Ba$_2$SrB$_2$O$_6$ [#12] by GGA-PBEsol (remark: without LO-TO splitting) -> ω$_{max}$(Γ) 1219 1/cm
SrCaAg [#12] by PET-OMat-S (machine-learned potential) (remark: without LO-TO splitting) -> ω$_{max}$(Γ) 159 1/cm
CrRh$_4$ [#87] by GGA-PBEsol (remark: without LO-TO splitting) -> ω$_{max}$(Γ) 234 1/cm
Hf$_3$PTe$_3$ [#11] by SevenNet-0 (machine-learned potential) (remark: without LO-TO splitting) -> ω$_{max}$(Γ) 335 1/cm
CaTi2Ir3 [P4/mmm] by GGA-PBEsol (remark: without LO-TO splitting) -> ω$_{max}$(Γ) 330 1/cm
LiCrBr$_4$ [#10] by vdW-DF-C09 (remark: without LO-TO splitting) -> ω$_{max}$(Γ) 345 1/cm
TaRu$_5$Si$_4$ [#123] by PET-OMAD-S (machine-learned potential) (remark: without LO-TO splitting) -> ω$_{max}$(Γ) 443 1/cm
Ni$_2$Ge$_3$O$_8$ [#12] by GGA-PBEsol (remark: without LO-TO splitting) -> ω$_{max}$(Γ) 717 1/cm
Nb$_2$PdSi$_2$ [#127] by PET-MAD-S 1.6 (machine-learned potential) (remark: without LO-TO splitting) -> ω$_{max}$(Γ) 525 1/cm
FeGa$_2$Al$_6$ [#189] by SevenNet-l3i5 (machine-learned potential) (remark: without LO-TO splitting) -> ω$_{max}$(Γ) 347 1/cm
IrNi$_5$ [#38] by PET-OMat-S (machine-learned potential) (remark: without LO-TO splitting) -> ω$_{max}$(Γ) 273 1/cm
Sr3InO [P63/mmc] by GGA-PBEsol (remark: without LO-TO splitting) -> ω$_{max}$(Γ) 402 1/cm